Calculated properties

[DFT (PBEsol)] CdSbO₃ in R3, rhombohedral: enthalpy of formation = -1.24 eV atom⁻¹
[DFT (r2SCAN)] IrRb₂O₂F₄ (110) surface in C2/m, monoclinic, 20.7 Å slab: surface formation energy = 0.25 J/m2
[hybrid DFT (HSE06)] t-lanthanum orthovanadate, substitutional Ta on the La site (Ta(La)), 1/6 substitution: ΔE_sub = 4.55 eV
[DFT (PBEsol)] RhNb in P4/mmm, tetragonal: electronic DOS in a window of about ±0.4 eV centered on the Fermi energy = 0.834 states/eV per atom
[HISS] Sc₄CS₃ (100) surface in I4/mmm, tetragonal, 10.1 Å slab: work function φ = 2.51 eV
[DFT (PBEsol)] Bi₃Ba₇O₂ in I4/mmm, tetragonal, neutral vacancy on the O sublattice (V(O)), 24-atom supercell: electronic DOS in a window of about ±0.4 eV centered on the Fermi energy = 0.675 states/eV per atom
[DFT (PBEsol)] Hf3ZrO8 in I-42m: K0 = 202 GPa
[DFT (r2SCAN)] ZnSrOTe (112̄0) surface in P6₃mc, hexagonal, 8.3 Å slab: VBM depth below vacuum = 4.98 eV
[DFT-LDA] SnIn₂SrO₆ (112̄0) surface in R3̄, rhombohedral, 11.1 Å slab (remark: doubtful: it includes the strain energy of another functional's geometry): surface formation energy = 1.28 J/m2
[hybrid DFT (HSE06)] orthorhombic CuSrO₂ (100) surface, 7.2 Å slab: electronic DOS in a window of about ±0.2 eV centered on the Fermi energy = 0.225 states/eV per atom
[SCAN+rVV10] Y2Sc5AlN8 in C2/m, C substituting for N (next to 4 Sc and 2 Y), 1 in 16: net spin magnetization integrated over the cell = 1 Bohr magnetons, maximum local spin moment = 0.327 Bohr magnetons
[DFT (r2SCAN)] Zn₃CdSTe₃ in Pmm2, orthorhombic, substitutional Bi on the Te site (Bi(Te)) (next to 2 Cd and 2 Zn), 1/12 substitution: theoretical occupied-unoccupied gap = 0.114 eV
[BEEF-vdW] Sn₂Pb₂SeTe₃ (100) surface in C2/m, monoclinic, 21.8 Å slab: E_vac − E_CBM = 4.53 eV
[DFT (r2SCAN)] beta-NaFeO2-type magnesium silicon nitride, substitutional Co on the Mg site (Co(Mg)), 1/8 substitution: net spin magnetization integrated over the cell = 3 Bohr magnetons, maximum local spin moment = 2.449 Bohr magnetons
[DFT (PBEsol)] Ga3NP2 in Imm2, (010) surface, 21.9 Å film: theoretical band-gap energy = 0.32 eV
[DFT (PBEsol)] In₄SbSe₃ in I4/mmm, tetragonal: V/N = 25.1 Å³/atom
[DFT (r2SCAN)] GeBi₂S₂Te₂ in R3m, rhombohedral, two-dimensional crystal, 2-layer (remark: doubtful): work function φ = 3.88 eV
[DFT (r2SCAN)] Al₂GaIn₃Sb₆ in P2, monoclinic: unit-cell parameter a = 6.347 angstrom, unit-cell edge length b = 6.376 angstrom, c lattice constant = 10.03 angstrom
[r2SCAN+rVV10] SiTe (silicon monotelluride) in P3̄m1, trigonal: unit-cell parameter a = 3.858 angstrom, c lattice constant = 23.96 angstrom
[AM05] NiMgO₃ in Pnma, orthorhombic: electronic DOS in a window of about ±0.4 eV centered on the Fermi energy = 0.461 states/eV per atom
[PET-OMat-S (machine-learned potential)] Cu₃AgPd₂ in P4/mmm, tetragonal: V/N = 14.0 Å³/atom
[DFT (PBEsol)] Zn₂Au₅ in C2/c, monoclinic: electronic DOS in a window of about ±0.4 eV centered on the Fermi energy = 0.257 states/eV per atom
[PET-OMAD-S (machine-learned potential)] MoW₂Ta in P4mm, tetragonal, neutral Mo-on-W antisite (Mo(W)) (14-fold site), 32-atom supercell, referenced to the pure elements: E_f = -0.09 eV
[DFT (PBEsol)] Mn₄YSi₂ in Cmmm, orthorhombic: minimum optical phonon frequency ω_min at the Γ point (imaginary modes negative) = 158.7 cm⁻¹
[DFT-LDA] PdCoLaP₂, thin film exposing the (110) face, thickness ≈ 8 Å, indexed as {100} in the underlying tetragonal cell: work function φ = 4.23 eV
[PET-OMat-S (machine-learned potential)] Re₈USc₃ in P3m1, trigonal, neutral Re-on-Sc antisite (Re(Sc)) (next to 12 Re, 1 Sc and 3 U), 36-atom supercell, referenced to the pure elements: E_f = 2.28 eV
[DFT (r2SCAN)] CaBSi (112̄0) surface in P6̄m2, hexagonal, 8.8 Å slab (remark: doubtful): electronic DOS in a window of about ±0.2 eV centered on the Fermi energy = 0.358 states/eV per atom
[DFT (r2SCAN)] BaNaBO₃ in C2/m, monoclinic, neutral vacancy on the Ba sublattice (V(Ba)), 48-atom supercell: net spin magnetization integrated over the cell = 2 Bohr magnetons, maximum local spin moment = 0.150 Bohr magnetons
[hybrid DFT (HSE06)] SnAlTi₂ in P4/mmm, tetragonal, substitutional Mo on the Ti site (Mo(Ti)), 1/16 substitution: electronic DOS in a window of about ±0.4 eV centered on the Fermi energy = 0.473 states/eV per atom
[hybrid DFT (HSE06)] RbCN₅O₂ in P1, triclinic, substitutional Ba on the Rb site (Ba(Rb)), 1/4 substitution: theoretical largest spacing between adjacent energy levels near the Fermi level = 2.652 eV, theoretical occupied-unoccupied gap = 0.510 eV, net spin magnetization integrated over the cell = 1 Bohr magnetons, maximum local spin moment = 0.314 Bohr magnetons
[PET-OMat-S (machine-learned potential)] Mg4Pt2PdAg in R-3m: enthalpy of formation = -0.68 eV atom⁻¹
[r2SCAN+D3(BJ)] Mg₂SeI₂ in R3̄m, rhombohedral: enthalpy of formation = -1.45 eV atom⁻¹